DFT results

At the PBEsol ΔSCF on HSE06 geometries level, an O atom (bonded to 1 Si at 1.68 Å and 2 Hf at 2.20 to 2.23 Å; 4.1 Å from the defect's centre; at the interface) at an O vacancy with added 2 H (charge +4; 0.9 Å into the amorphous SiO2 from the interface) in a stack of HfO2 (monoclinic, (001) orientation) on SiO2 (amorphous) (remark: atoms' shifts narrowly missed their lab check; one small model of the interface; includes a wider rearrangement of the stack; atoms move off their sites; the passivant doesn't stay bonded at the defect; the defect has rebonded away from its first site) shows a core-level O 1s binding-energy shift (relative to the mean line inside the monoclinic HfO2 without the defect) of 2.27 eV, an initial-state part of the O 1s shift (relative to the mean line inside the monoclinic HfO2 without the defect) of 1.71 eV and a final-state (screening) part of the O 1s shift (relative to the mean line inside the monoclinic HfO2 without the defect) of 0.56 eV.

At the HSE06 ΔSCF on r²SCAN geometries level, Y on Hf's site next to a vacancy of O in HfZrO4 (Pc) (polar orthorhombic phase, Hf and Zr in alternate (001) planes, charge +1, on the O site with 2 Hf at 2.04 to 2.13 Å and 1 Zr at 2.17 Å, atom: O with 2 Zr at 2.12 to 2.24 Å, 1 Hf at 2.17 Å and 1 Y at 2.27 Å, 2.3 Å from the defect) (remark: such values missed their lab check) shows a core-level O 1s binding-energy shift (relative to the same site in the perfect crystal) of -0.16 eV and a core-level O 1s binding-energy shift (relative to the mean over O's sites in the perfect crystal) of 0.08 eV.

At the LAK ΔSCF on r²SCAN geometries level, an O atom (neighbours Ga at 1.81 Å (which has 4 O), Ga at 1.87 Å (4 O), In at 2.23 Å (6 O)) in amorphous InGaZnO4 of low density (5.24 g/cm³) (defect-free, quenched sample 3) (remark: not checked against measurements; a learned potential made the glass) shows a core-level O 1s binding-energy shift (relative to its element's mean in the defect-free film) of 0.19 eV.

At the HSE06 ΔSCF level, an O atom (bonded to 4 Al at 1.88 to 2.19 Å; 3.4 Å into the amorphous Al2O3 from the interface) in a stack of Al2O3 on Ga-terminated GaAs(001) (remark: atoms' shifts narrowly missed their lab check; one small model of the interface) shows a core-level O 1s binding-energy shift (relative to the mean line inside the amorphous Al2O3) of 0.01 eV.

At the r²SCAN ΔSCF on HSE06 geometries level, an O atom (bonded to 1 H at 0.97 Å and 2 Si at 1.73 to 1.89 Å; bonded to the added H; 0.9 Å into the amorphous SiO2 from the interface) at interstitial H (charge +1; 1.4 Å into the amorphous SiO2 from the interface) in a stack of SiO2 on Si0.75Ge0.25(001) pseudomorphic to Si (remark: atoms' shifts narrowly missed their lab check; one small model of the interface; the alloy is an ordered stand-in; a final state kept from drawing electrons into an empty level) shows a core-level O 1s binding-energy shift (relative to the mean line inside the amorphous SiO2 without the defect) of 2.34 eV.

At the PBEsol ΔSCF on r²SCAN geometries level, cobalt on the aluminum site (Co_Al) in sapphire (aluminum oxide) (charge 0, atom: O with 3 Al at 1.86 to 1.98 Å and 1 Co at 1.93 Å, 1.9 Å from the defect) (remark: such values missed their lab check) shows a core-level O 1s binding-energy shift (relative to the perfect crystal) of 0.02 eV.

According to PBEsol ΔSCF on r²SCAN geometries, an O atom (bonded to 2 Hf at 2.03 to 2.29 Å and 1 Zr at 2.07 Å; 4.4 Å into the orthorhombic Hf0.5Zr0.5O2 from the electrode's outer plane that the polarization points away from) in a stack of Hf0.5Zr0.5O2 (orthorhombic) between two W(001) contacts (remark: atoms' shifts narrowly missed their lab check; one small model of the interface; the shift's zero is unsure by a few tenths of an eV) has a core-level O 1s binding-energy shift (relative to the mean line 3 to 5.5 Å from the metal in the orthorhombic Hf0.5Zr0.5O2) of -0.30 eV, an initial-state part of the O 1s shift (relative to the mean line 3 to 5.5 Å from the metal in the orthorhombic Hf0.5Zr0.5O2) of -0.25 eV and a final-state (screening) part of the O 1s shift (relative to the mean line 3 to 5.5 Å from the metal in the orthorhombic Hf0.5Zr0.5O2) of -0.05 eV.

At the HSE06 ΔSCF on r²SCAN geometries level, an O atom (neighbours Ga at 1.90 Å (which has 5 O), In at 2.16 Å (5 O), In at 2.17 Å (6 O); 3.92 Å from the defect) at an O vacancy (charge 0; the missing O was bonded to 1 In and 2 Ga; nearest metals Ga at 1.4 Å, Ga at 1.7 Å, In at 2.3 Å, Ga at 3.5 Å and Zn at 3.6 Å) in amorphous InGaZnO_x (In/Ga/Zn molar ratio 2/3/1) (remark: not checked against measurements; a learned potential made the glass) shows a core-level O 1s binding-energy shift (relative to its element's mean in the defect-free film) of -0.41 eV.